DFT results

When Ca2MnSe3 in Cmcm, #63 (treated as non-magnetic) is calculated with HSE12s, the calculated band gap Eg is 0.00 eV.

When SnCdSeTe in P21/m, #11 is calculated with r2SCAN+rVV10 (remark: doubtful: it includes the strain energy of another functional's geometry), the formation energy per atom is -0.41 eV/atom.

We ran DFT (r2SCAN) on Y2Co3RuGe4 in P-4m2, #115 and found that its formation energy per atom is -0.60 eV/atom.

We ran DFT (PBEsol) on Ti4Ir2Co4NiPtAl4 in I-42m, #121 and found that its net magnetic moment μ is 0.18 μB per atom.

We ran DFT (LDA) on IrCo6Pt in P-6m2, #187 and found that its B0 is 261 GPa.

We ran DFT (LDA) on C4H8N2O2Se in P-1, #2 ([010] axis strained uniaxially by +1.5%) (remark: doubtful) and found that its me* is 3.52 m_0.

When TiMoReS6 in P3m1, #156 is calculated with DFT (LDA), the near-Fermi-level density of states (DOS, window half-width ≈ 0.2 eV) is 0.499 states/eV per atom and the largest single-site spin moment (m_max) is 0.001 Bohr magnetons.

We ran hybrid DFT (HSE06) on MnNi3S4 in P-43m, #215 (fixed ZnNi3S4 cell) and found that its calculated band gap Eg is 0.00 eV.

When LaV2B2 in I4/mmm is calculated with PBEsol+DMFT, the calculated band gap Eg is 0.00 eV.

We ran DFT (LDA) on Ba3Bi2 in R-3c, #167 (remark: doubtful: it includes the strain energy of another functional's geometry) and found that its formation energy per atom is -0.86 eV/atom.

We ran hybrid DFT (HSE06) on VSiC2 in P3m1, #156 and found that its calculated band gap Eg is 0.00 eV.

We ran M06-HF on ThRhAs in F-43m and found that its photon energy at which the absorption coefficient reaches 10 μm⁻¹ is 5.619 eV, its reflectivity at 589 nm is 24.55 %, its index of refraction n for 589 nm light is 2.964, its extinction coefficient k at 589 nm is 0.000, its index of refraction n for 193 nm light is 5.017 and its extinction coefficient k at 193 nm is 2.770.